Computed values

Within DFT-HSE06, Ge2Ga2Se5 (space group P-3m1) is found to have a theoretical band gap of 0.00 eV.

RbKN6 (space group I422) was studied in DFT-HSE06, where its theoretical band gap equals 5.50 eV.

Within DFT-HSE06, HfSrBaS4 (space group Cmmm) (ε_biax = +0.5% in the (001) plane) is found to have a theoretical band gap of 1.54 eV.

C4H5N3Se (space group P-1) (under an applied pressure of 1.5 GPa) was studied in HSE06+D3 (remark: doubtful: the cell isn't fully relaxed), where its theoretical band gap equals 4.44 eV.

Within r2SCAN+D3(BJ), CH4N2S (space group P21/c) (under an applied pressure of 4 GPa) is found to have a theoretical band gap of 4.28 eV.

Within AM05, Hg8SSe7 (space group P3m1) (on the lattice of Cd8SSe7) is found to have a theoretical band gap of 0.00 eV.

TlCsF2 (space group Amm2) was studied in DD-r2SCANH, where its theoretical band gap equals 5.90 eV.

Within B3PW91, AsS (space group C2/c) (at 3 GPa) is found to have a theoretical band gap of 2.31 eV. In experiments on AsS (realgar, P21/c) at ambient pressure, the band gap is 2.5 eV.

Within PBEsol+DMFT, Zn3Cu2CaO6 (space group P31m) is found to have a theoretical band gap of 3.08 eV.

Al3NiW2 (space group R-3m) was studied in rSCAN, where its theoretical band gap equals 0.00 eV.

Within DFT-HSE06, Ag4SeF2 (space group P2/m) is found to have a theoretical band gap of 0.00 eV.

Within PBE0, PbHgSe2 (space group Pnma) is found to have a theoretical band gap of 1.91 eV.